DFT results

compound	symmetry	system	theory	¹³C Fermi contact term a [MHz]	dipolar part of the ¹³C hyperfine interaction, (A∥ − A_iso)/2 [MHz]	net unpaired spin inside the atomic Voronoi polyhedron [electrons]
4H-SiC	#186	substitutional aluminum on the silicon site neighboring substitutional oxygen on the carbon site, 4H polytype, charge 0, spin 1/2, on the hexagonal site of C and the quasi-cubic site of Si, about C1 symmetry, nucleus: C with 4 Si at 1.85 to 1.88 Å, 1.85 Å from the atom with the most spin	PBEsol on HSE06 geometries	-0.20	3.54	0.042